formula	case	theory	remark	average length of the stretching bonds [Å]
hydroxylated (101) face of α-cristobalite SiO2 with 4.9 OH nm⁻² present as single silanols	band of the Si-O stretch of OH bonded to Si (mixed with the bend of OH bonded to Si; motion of the slab's own bonds; one mode per cell) at the reacting site after the step O-MoOCl3* + H2S → O-MoOCl2(SH)* + HCl (earlier: MoOCl4 binds at O-H and loses Cl as HCl), 1.6 nm² cell	DFT-PBEsol	the product may have lower forms	1.637